{"compound": "elemental silicon", "space_group": "No. 227", "system": "As_Si at the (111) intrinsic stacking fault, charge +1, relative to its site in the bulk", "method": "r2SCAN (VASP)", "remark": "not checked against measurements; may be wrong, to judge by measurements", "site energy (0.4 Å from the fault's middle, in hexagonal stacking) [eV]": -0.001, "site energy (2.8 Å from the fault's middle, in hexagonal stacking) [eV]": -0.007, "site energy (3.6 Å from the fault's middle, in cubic stacking) [eV]": 0.008, "site energy (5.9 Å from the fault's middle, in cubic stacking) [eV]": 0.005, "site energy (9.8 Å from the fault's middle, in cubic stacking) [eV]": 0.001}
{"compound": "Ti-doped polar orthorhombic HfO₂ (Pca2₁) with Ti on 3.12% of cation sites", "system": "stress-free, one quasi-random Hf31TiO64 cell, uniform polarization reversal through the tetragonal structure", "method": "DFT-LDA", "remark": "the same calculation in r2SCAN+rVV10 missed its lab check; real films switch at far lower fields", "intrinsic coercive field from the path's steepest slope (forward) [MV/cm]": 18.6, "intrinsic coercive field from the path's steepest slope (backward) [MV/cm]": 18.5}